DFT results

r²SCAN gives an O atom (bonded to 2 Ga and 1 Zn; 3.85 Å from the defect) at an O vacancy holding two H (charge +2; as one H on metal and a hydroxyl; the missing O was bonded to 2 Ga and 1 Zn; nearest metals Ga at 1.7 Å, Ga at 2.1 Å, Zn at 2.2 Å, Zn at 3.3 Å and Zn at 3.5 Å) in amorphous Ga-Zn oxide (Ga:Zn = 1:1) (remark: such values missed their lab check; a learned potential made the glass) a ¹⁷O quadrupolar coupling constant C_Q of 5.01 MHz and an EFG tensor asymmetry of 0.35.
HSE06 on r2SCAN geometries predicts that an O atom (bonded to 3 In and 1 Zn; 3.08 Å from the defect) at interstitial H (charge -1; as H on metal; nearest metals In at 1.9 Å, In at 2.0 Å, Zn at 3.1 Å, Zn at 3.3 Å and Zn at 3.5 Å) in amorphous In-Ga-Zn oxide (In:Ga:Zn = 2:1:2) (remark: such values missed their lab check; a learned potential made the glass; usually not the lowest form at this charge; includes a lasting rearrangement of the glass) has a ¹⁷O quadrupolar coupling constant C_Q of -1.84 MHz.